DFT results

## transition state 2 of the GeCl₃-OGeH₃ + HF₂⁻ reaction in aqueous solution (Ge–O scission, cluster model of GeO₂), 3 further explicit waters, etchant at 1 mol/L, associative path; at this point: Ge-O forms and H transfer
ωB97M-V/SMD//B3LYP-D4 results
Ge-O Wiberg bond order (bond to the leaving group): 0.72
intrinsic atomic orbital charge on the central Ge: 1.31 e
intrinsic atomic orbital charge on the leaving O: -0.90 e
Ge-O Wiberg bond order (forming bond): 0.06

## the second transition state in the aqueous cleavage of the Ge-O bond of Ge(OH)3-OSiH3 (a cluster model of SiGe's oxide) by NH3, 3 further explicit waters, etchant at 1 mol/L, associative path; at this point: Ge-O forms
ωB97M-V/SMD//B3LYP-D4 results
Ge-O Wiberg bond order (bond to the leaving group): 0.64
intrinsic atomic orbital charge on the central Ge: 1.69 e
intrinsic atomic orbital charge on the leaving O: -1.00 e
Ge-O Wiberg bond order (forming bond): 0.09

## TS2 (Ge(OH)₃-OGeH₃ + HCl, Ge–O cleavage, GeO₂ cluster model, aq.), 3 further explicit waters, etchant at 1 mol/L, its parts already together, associative path; at this point: Ge-O breaks
ωB97M-V/SMD//B3LYP-D4 results
Ge-O Wiberg bond order (bond to the leaving group): 0.17
intrinsic atomic orbital charge on the central Ge: 1.60 e
intrinsic atomic orbital charge on the leaving O: -0.84 e

## fifth transition state in the aqueous cleavage of the Ge-O bond of Ge(OH)2F-OGe(OH)3 (a cluster model of GeO2) by HF, 3 further explicit waters, etchant at 1 mol/L, associative path; at this point: H transfer
ωB97M-V/SMD//B3LYP-D4 results
Ge-O Wiberg bond order (bond to the leaving group): 0.49
intrinsic atomic orbital charge on the central Ge: 1.77 e
intrinsic atomic orbital charge on the leaving O: -0.84 e

## transition state 2 of the Ge(OH)F₂-OGe(OH)₃ + HF₂⁻ reaction in aqueous solution (Ge–O scission, cluster model of GeO₂), 3 further explicit waters, etchant at 1 mol/L, associative path; at this point: Ge-F forms and H transfer
ωB97M-V/SMD//B3LYP-D4 results
Ge-O Wiberg bond order (bond to the leaving group): 0.70
intrinsic atomic orbital charge on the central Ge: 1.82 e
intrinsic atomic orbital charge on the leaving O: -0.94 e
Ge-F Wiberg bond order (forming bond): 0.11

## intermediate in the aqueous cleavage of the Ge-O bond of Ge(OH)3-OSiH3 (a cluster model of SiGe's oxide) by Cl⁻, 3 further explicit waters, etchant at 1 mol/L, associative path; at this point: adduct
ωB97M-V/SMD//B3LYP-D4 results
Ge-O Wiberg bond order (bond to the leaving group): 0.58
intrinsic atomic orbital charge on the central Ge: 1.63 e
intrinsic atomic orbital charge on the leaving O: -0.99 e
Ge-Cl Wiberg bond order (new bond): 0.46

## the first transition state in the aqueous cleavage of the Ge-O bond of Ge(OH)3-OSiH3 (a cluster model of SiGe's oxide) by HO2⁻ (keeping its O-O bond), 3 further explicit waters, etchant at 1 mol/L, associative path; at this point: Ge-O forms
ωB97M-V/SMD//B3LYP-D4 results
Ge-O Wiberg bond order (bond to the leaving group): 0.69
intrinsic atomic orbital charge on the central Ge: 1.74 e
intrinsic atomic orbital charge on the leaving O: -1.00 e
Ge-O Wiberg bond order (forming bond): 0.09

## second transition state in the aqueous cleavage of the Ge-O bond of GeH(GeH3)2-OH (a cluster model of germanium) by F⁻, 3 further explicit waters, etchant at 1 mol/L, associative path; at this point: H transfer
ωB97M-V/SMD//B3LYP-D4 results
Ge-O Wiberg bond order (bond to the leaving group): 0.29
intrinsic atomic orbital charge on the central Ge: 0.61 e
intrinsic atomic orbital charge on the leaving O: -0.81 e

## fifth transition state in the aqueous cleavage of the Ge-O bond of Ge(OH)2F-OSiH3 (a cluster model of SiGe's oxide) by HF, 3 further explicit waters, etchant at 1 mol/L, associative path; at this point: Ge-O breaks
ωB97M-V/SMD//B3LYP-D4 results
Ge-O Wiberg bond order (bond to the leaving group): 0.10
intrinsic atomic orbital charge on the central Ge: 1.80 e
intrinsic atomic orbital charge on the leaving O: -0.89 e

## TS1 for Ge-O cleavage of Ge(OH)F₂-OGe(OH)₃ (GeO₂ cluster model) by aqueous F⁻, 3 further explicit waters, etchant at 1 mol/L, associative path; at this point: Ge-F forms
ωB97M-V/SMD//B3LYP-D4 results
Ge-O Wiberg bond order (bond to the leaving group): 0.81
intrinsic atomic orbital charge on the central Ge: 1.88 e
intrinsic atomic orbital charge on the leaving O: -0.93 e
Ge-F Wiberg bond order (forming bond): 0.06

## second intermediate in Ge–O bond cleavage of GeCl(OH)₂-OGeH₃ (GeO₂ cluster model) by HF in water, 3 further explicit waters, etchant at 1 mol/L, associative path; at this point: adduct
ωB97M-V/SMD//B3LYP-D4 results
Ge-O Wiberg bond order (bond to the leaving group): 0.45
intrinsic atomic orbital charge on the central Ge: 1.62 e
intrinsic atomic orbital charge on the leaving O: -0.79 e
Ge-F Wiberg bond order (new bond): 0.51

## third transition state in the aqueous cleavage of the Ge-O bond of Ge(OH)3-OGe(OH)3 (a cluster model of GeO2) by acetic acid, 3 further explicit waters, etchant at 1 mol/L, associative path; at this point: Ge-O breaks
ωB97M-V/SMD//B3LYP-D4 results
Ge-O Wiberg bond order (bond to the leaving group): 0.17
intrinsic atomic orbital charge on the central Ge: 1.75 e
intrinsic atomic orbital charge on the leaving O: -0.83 e

## fifth intermediate in the aqueous cleavage of the Ge-O bond of Ge(OH)F2-OGe(OH)3 (a cluster model of GeO2) by OH⁻, 3 further explicit waters, etchant at 1 mol/L, associative path; at this point: adduct
ωB97M-V/SMD//B3LYP-D4 results
Ge-O Wiberg bond order (bond to the leaving group): 0.27
intrinsic atomic orbital charge on the central Ge: 1.76 e
intrinsic atomic orbital charge on the leaving O: -0.81 e

## the second transition state in the aqueous cleavage of the Ge-O bond of Ge(OH)3-OGe(OH)3 (a cluster model of GeO2) by HCl, 3 further explicit waters, etchant at 1 mol/L, its parts already together, associative path; at this point: H transfer
ωB97M-V/SMD//B3LYP-D4 results
Ge-O Wiberg bond order (bond to the leaving group): 0.48
intrinsic atomic orbital charge on the central Ge: 1.62 e
intrinsic atomic orbital charge on the leaving O: -0.85 e

## fourth transition state in the aqueous cleavage of the Ge-O bond of Ge(OH)3-OGe(OH)3 (a cluster model of GeO2) by NH3, 3 further explicit waters, etchant at 1 mol/L, associative path; at this point: Ge-O breaks
ωB97M-V/SMD//B3LYP-D4 results
Ge-O Wiberg bond order (bond to the leaving group): 0.12
intrinsic atomic orbital charge on the central Ge: 1.69 e
intrinsic atomic orbital charge on the leaving O: -0.85 e

## the third transition state in the aqueous cleavage of the Ge-O bond of Ge(OH)F2-OGe(OH)3 (a cluster model of GeO2) by H2O2 (keeping its O-O bond), 3 further explicit waters, etchant at 1 mol/L, associative path; at this point: H transfer
ωB97M-V/SMD//B3LYP-D4 results
Ge-O Wiberg bond order (bond to the leaving group): 0.61
intrinsic atomic orbital charge on the central Ge: 1.77 e
intrinsic atomic orbital charge on the leaving O: -0.96 e